Computed values

- tin–iridium neutral-atom pair in isolation, lowest electronic state found: scalar-relativistic r2SCAN E(HOMO) at a distance of 0.4 Å -5.29 eV, E(HOMO) at a distance of 0.45 Å -5.75 eV, E(HOMO) at a distance of 0.5 Å -5.81 eV, E(HOMO) at a distance of 0.6 Å -2.84 eV, E(HOMO) at a distance of 0.7 Å -2.54 eV, E(HOMO) at a distance of 0.8 Å -3.35 eV
- argon–calcium neutral-atom pair in isolation, lowest electronic state found: scalar-relativistic r2SCAN E(HOMO) at a distance of 0.5 Å -3.67 eV, E(HOMO) at a distance of 0.6 Å -5.42 eV, E(HOMO) at a distance of 0.7 Å -4.44 eV, E(HOMO) at a distance of 0.8 Å -4.48 eV, E(HOMO) at a distance of 0.9 Å -3.48 eV, E(HOMO) at a distance of 1 Å -3.20 eV
- osmium–lead neutral-atom pair in isolation, lowest electronic state found: scalar-relativistic r2SCAN E(HOMO) at a distance of 1 Å -5.93 eV, E(HOMO) at a distance of 1.1 Å -5.94 eV, E(HOMO) at a distance of 1.2 Å -5.68 eV, E(HOMO) at a distance of 1.3 Å -5.40 eV, E(HOMO) at a distance of 1.4 Å -5.18 eV, E(HOMO) at a distance of 1.5 Å -4.94 eV
- helium–nitrogen neutral-atom pair in isolation, lowest electronic state found: scalar-relativistic r2SCAN E(HOMO) at a distance of 2 Å -8.49 eV, E(HOMO) at a distance of 2.2 Å -8.68 eV, E(HOMO) at a distance of 2.4 Å -8.78 eV, E(HOMO) at a distance of 2.6 Å -8.83 eV
- arsenic–cesium neutral-atom pair in isolation, lowest electronic state found: scalar-relativistic r2SCAN E(HOMO) at a distance of 2.2 Å -3.82 eV, E(HOMO) at a distance of 2.4 Å -3.67 eV, E(HOMO) at a distance of 2.6 Å -3.25 eV, E(HOMO) at a distance of 2.8 Å -3.00 eV
- nitrogen–neon neutral-atom pair in isolation, lowest electronic state found: scalar-relativistic r2SCAN E(HOMO) at a distance of 0.7 Å -1.66 eV, E(HOMO) at a distance of 0.8 Å -2.08 eV, E(HOMO) at a distance of 0.9 Å -2.77 eV, E(HOMO) at a distance of 1 Å -3.41 eV, E(HOMO) at a distance of 1.1 Å -3.92 eV, E(HOMO) at a distance of 1.2 Å -4.33 eV
- nitrogen–barium neutral-atom pair in isolation, lowest electronic state found: scalar-relativistic r2SCAN E(HOMO) at a distance of 0.2 Å -2.58 eV, E(HOMO) at a distance of 0.25 Å -2.02 eV, E(HOMO) at a distance of 0.3 Å -3.31 eV, E(HOMO) at a distance of 0.35 Å -1.05 eV, E(HOMO) at a distance of 0.4 Å -2.50 eV, E(HOMO) at a distance of 0.45 Å -2.68 eV
- gallium–rubidium neutral-atom pair in isolation, lowest electronic state found: scalar-relativistic r2SCAN E(HOMO) at a distance of 1.2 Å -3.22 eV, E(HOMO) at a distance of 1.3 Å -3.20 eV, E(HOMO) at a distance of 1.4 Å -3.17 eV, E(HOMO) at a distance of 1.5 Å -3.12 eV, E(HOMO) at a distance of 1.6 Å -3.06 eV, E(HOMO) at a distance of 1.8 Å -2.93 eV
- carbon–cobalt neutral-atom pair in isolation, lowest electronic state found: scalar-relativistic r2SCAN E(HOMO) at a distance of 1.4 Å -4.65 eV
- an isolated pair of neutral Cr and Os atoms, lowest electronic state found: scalar-relativistic r2SCAN E(HOMO) at a distance of 0.3 Å -4.50 eV, E(HOMO) at a distance of 0.35 Å -6.02 eV, E(HOMO) at a distance of 0.4 Å -4.79 eV, E(HOMO) at a distance of 0.45 Å -3.74 eV, E(HOMO) at a distance of 0.5 Å -3.61 eV, E(HOMO) at a distance of 0.6 Å -2.87 eV
- rhodium–hafnium neutral-atom pair in isolation, lowest electronic state found: scalar-relativistic r2SCAN E(HOMO) at a distance of 0.8 Å -3.59 eV, E(HOMO) at a distance of 0.9 Å -3.65 eV, E(HOMO) at a distance of 1 Å -3.52 eV, E(HOMO) at a distance of 1.1 Å -3.42 eV, E(HOMO) at a distance of 1.2 Å -3.32 eV, E(HOMO) at a distance of 1.3 Å -3.37 eV
- neon–vanadium neutral-atom pair in isolation, lowest electronic state found: scalar-relativistic r2SCAN E(HOMO) at a distance of 0.9 Å -3.97 eV, E(HOMO) at a distance of 1 Å -3.40 eV, E(HOMO) at a distance of 1.1 Å -3.55 eV, E(HOMO) at a distance of 1.2 Å -3.64 eV, E(HOMO) at a distance of 1.3 Å -2.49 eV, E(HOMO) at a distance of 1.4 Å -2.50 eV
- helium–calcium neutral-atom pair in isolation, lowest electronic state found: scalar-relativistic r2SCAN E(HOMO) at a distance of 2 Å -3.42 eV, E(HOMO) at a distance of 2.2 Å -3.47 eV, E(HOMO) at a distance of 2.4 Å -3.53 eV, E(HOMO) at a distance of 2.6 Å -3.58 eV, E(HOMO) at a distance of 2.8 Å -3.64 eV, E(HOMO) at a distance of 3 Å -3.68 eV
- carbon–rhenium neutral-atom pair in isolation, lowest electronic state found: scalar-relativistic r2SCAN E(HOMO) at a distance of 0.5 Å -3.65 eV, E(HOMO) at a distance of 0.6 Å -3.80 eV, E(HOMO) at a distance of 0.7 Å -4.02 eV, E(HOMO) at a distance of 0.8 Å -3.93 eV, E(HOMO) at a distance of 0.9 Å -3.51 eV, E(HOMO) at a distance of 1 Å -4.27 eV
- an isolated pair of neutral Xe and Lu atoms, lowest electronic state found: scalar-relativistic r2SCAN E(HOMO) at a distance of 1.5 Å -2.87 eV, E(HOMO) at a distance of 1.6 Å -2.91 eV, E(HOMO) at a distance of 1.8 Å -2.49 eV, E(HOMO) at a distance of 2 Å -2.39 eV, E(HOMO) at a distance of 2.2 Å -2.38 eV, E(HOMO) at a distance of 2.4 Å -2.38 eV
- gallium–tantalum neutral-atom pair in isolation, lowest electronic state found: scalar-relativistic r2SCAN E(HOMO) at a distance of 0.35 Å -5.77 eV, E(HOMO) at a distance of 0.4 Å -6.88 eV, E(HOMO) at a distance of 0.45 Å -6.18 eV, E(HOMO) at a distance of 0.5 Å -5.48 eV, E(HOMO) at a distance of 0.6 Å -4.20 eV, E(HOMO) at a distance of 0.7 Å -4.35 eV